Calculated properties

With LAK on r2SCAN geometries, we obtain for an O atom (bonded to 3 In and 1 Zn; 3.40 Å from the defect) at interstitial H (charge -1; as H on metal; nearest metals In at 1.8 Å, Zn at 2.0 Å, Zn at 2.5 Å, Ga at 3.2 Å and Zn at 3.2 Å) in amorphous InGaZnO4 cooled from the melt at 270 K/ps (remark: such values missed their lab check; a learned potential made the glass; usually not the lowest form at this charge; includes a lasting rearrangement of the glass) an oxygen-17 quadrupolar coupling C_Q of 2.61 MHz.